cubic vanadium technetium silicide VTc$_2$Si (Fm-3m) by DFT (r2SCAN) => formation energy -0.59 eV per atom
BiAuF8 (P-1) by r2SCAN+D4 => formation energy -1.60 eV per atom
orthorhombic C1 Ge1 Ta3 (Cmcm) by DFT (r2SCAN) => formation energy -0.57 eV per atom
monoclinic Ge1 Hf2 O6 (P2$_1$/c) by DFT (PBE) => formation energy -2.78 eV per atom
tetragonal S2 Sb2 Th1 U1 (P4/nmm) by DFT (r2SCAN) => formation energy -1.43 eV per atom
cubic Cl1 Cr1 Se1 (F-43m) by DFT (PBE) => formation energy -0.82 eV per atom
tetragonal Ba2 Eu2 O1 P2 (I4/mmm) by r2SCAN+rVV10 => formation energy -1.88 eV per atom
orthorhombic lead chromium oxide PbCrO$_3$ (Pnma) by r2SCAN+U => formation energy -1.73 eV per atom
tetragonal potassium beryllium gallium arsenide KBeGaAs$_2$ (I-4m2) by r2SCAN+rVV10 => formation energy -0.47 eV per atom
tetragonal Be1 Ca3 N2 O1 (P4/mmm) by DFT (r2SCAN) => formation energy -1.73 eV per atom
hexagonal manganese vanadium tungsten oxide Mn$_3$V$_2$WO$_9$ (P6$_3$cm) by DFT (r2SCAN) => formation energy -2.27 eV per atom
monoclinic H3 Mn1 O4 Tl1 (C2) by r2SCAN+U+rVV10 => formation energy -1.25 eV per atom